DFT results

Compound; Case; Functional; Remark; Result
OH-terminated m-HfO2(-111) (terminal OH: 2.3 nm⁻², bridging OH: 2.3 nm⁻²); "C atom (bonded to 3 H and Si; C-Si 1.87 Å) of intact adsorbed SiMe2Cl2, surface concentration Γ = 0.76 nm⁻²"; PBEsol ΔSCF on r²SCAN+rVV10 geometries; "its lab check passed, but had no case like this; partly dissociated, with a bond stretched by over 18%; at best metastable, as a reacted form is lower"; binding energy Eb of the carbon 1s level with respect to the vacuum level of the surface without adsorbates (calibrated to one measured line) 289.30 eV
SiO2(101) (α-cristobalite, single SiOH: 4.9 nm⁻²); "C atom (in a molecule with no bond to the surface; bonded to 3 H and N; one of 4 alike) of intact adsorbed Zr(NEtMe)4, surface concentration Γ = 0.61 nm⁻²"; r²SCAN ΔSCF on r²SCAN+rVV10 geometries; "its lab check passed, but had no case like this; at best metastable, as a reacted form is lower"; binding energy Eb of the carbon 1s level with respect to the vacuum level of the surface without adsorbates (calibrated to one measured line) 290.87 eV
clean Si0.5Ge0.5(100)-p(2×2) with buckled dimers; "C atom (bonded to H, 2 C and Ru; one of 5 alike) of intact adsorbed Ru(EtCp)2, surface concentration Γ = 0.82 nm⁻²"; r²SCAN ΔSCF on r²SCAN+rVV10 geometries; "its lab check passed, but had no case like this; one random arrangement of the alloy; partly dissociated, with a bond stretched by over 18%"; binding energy Eb of the carbon 1s level with respect to the vacuum level of the surface without adsorbates (calibrated to one measured line) 289.90 eV
hydroxylated α-Al2O3(0001), with 15.3 bridging OH per nm²; "C atom (in a molecule with no bond to the surface; bonded to 2 H and 2 C; one of 2 alike) of intact adsorbed tricarbonyl(1,3-cyclohexadiene)ruthenium, coverage 0.73 per nm²"; PBEsol ΔSCF on r²SCAN+rVV10 geometries; its lab check passed, but had no case like this; binding energy Eb of the carbon 1s level with respect to the vacuum level of the surface without adsorbates (calibrated to one measured line) 289.84 eV
AlN(0001) surface with three F atoms per four surface Al atoms; "C atom (bonded to 3 H and N; C-N 1.51 Å) of intact adsorbed SiMe3(NMe2), surface concentration Γ = 1.00 nm⁻²"; HSE06 ΔSCF on r²SCAN+rVV10 geometries; "its lab check passed, but had no case like this; the slab has an unscreened polarization field; the slab's own field lowers the top's lines by roughly 0.55 eV against the substrate's; a bond of the surface opens"; binding energy Eb of the carbon 1s level with respect to the vacuum level of the surface without adsorbates (calibrated to one measured line) 291.63 eV
1 ML H(fcc)/Ru(0001); "C atom (in a molecule with no bond to the surface; bonded to 3 H and C; one of 3 alike) of intact adsorbed GaEt3, surface concentration Γ = 0.99 nm⁻²"; RPBE ΔSCF on r²SCAN+rVV10 geometries; its lab check passed, but had no case like this; EB(C 1s) (EF = 0, calibrated to one experimental line) 283.94 eV
bare Co(0001); "C atom (bonded to H, 2 C and Ru; C-C 1.42 Å, C-Ru 2.20 Å; one of 6 alike) of intact adsorbed (benzene)(1,3-cyclohexadiene)ruthenium, coverage 1.19 per nm²"; PBEsol ΔSCF on r²SCAN+rVV10 geometries; "its lab check passed, but had no case like this; partly dissociated, with a bond stretched by over 18%; a charge-transfer final state, so the main line may lie higher"; EB(C 1s) (EF = 0, calibrated to one experimental line) 285.08 eV
β-Si3N4 (0001) with surface densities of 6.0 nm⁻² for NH2 and 6.0 nm⁻² for NH; "C atom (in C4H12N2Si; bonded to 3 H and N; one of 3 alike) of the adsorbed product of the step N-SiH(NMe2)2* + H → N-SiH(NMe2)(NMeCH2)* + H2 (earlier: SiH(NMe2)3 binds at N-H and loses NMe2 as HNMe2), surface concentration Γ = 0.67 nm⁻²"; PBEsol ΔSCF on r²SCAN+rVV10 geometries; "its lab check passed, but had no case like this; the product may have lower forms"; binding energy Eb of the carbon 1s level with respect to the vacuum level of the surface without adsorbates (calibrated to one measured line) 290.09 eV
hydroxylated m-ZrO2(-111) at a bridging OH coverage of 4.5 nm⁻²; C atom (bonded to 3 H and C) of intact adsorbed Pt(MeCp)Me3, surface concentration Γ = 0.75 nm⁻²; r²SCAN ΔSCF on r²SCAN+rVV10 geometries; its lab check passed, but had no case like this; binding energy Eb of the carbon 1s level with respect to the vacuum level of the surface without adsorbates (calibrated to one measured line) 289.95 eV
hydroxylated anatase TiO2(001) surface (4.7 terminal OH/nm²); "C atom (bonded to H, C and N; 2.3 Å above the adsorbate-free surface's top heavy atom) of intact adsorbed imidazole, surface concentration Γ = 0.78 nm⁻²"; PBEsol ΔSCF on r²SCAN+rVV10 geometries; the real surface's full reconstruction is left out; binding energy Eb of the carbon 1s level with respect to the vacuum level of the surface without adsorbates (calibrated to one measured line) 291.54 eV
bare W(110); "C atom (bonded to H, 2 C and Ru; C-C 1.44 to 1.47 Å, C-Ru 2.24 Å) of intact adsorbed (benzene)(1,3-cyclohexadiene)ruthenium, coverage 0.88 per nm²"; r²SCAN ΔSCF on r²SCAN+rVV10 geometries; "its lab check passed, but had no case like this; partly dissociated, with a bond stretched by over 18%"; EB(C 1s) (EF = 0, calibrated to one experimental line) 284.34 eV
bare Ir(111); C atom (bonded to H, C and Co, and to Ir of the surface) of intact adsorbed dicobalt hexacarbonyl tert-butylacetylene, coverage 0.63 per nm²; PBEsol ΔSCF on r²SCAN+rVV10 geometries; "its lab check passed, but had no case like this; partly dissociated, with a bond stretched by over 18%; at best metastable, as a reacted form is lower"; EB(C 1s) (EF = 0, calibrated to one experimental line) 283.65 eV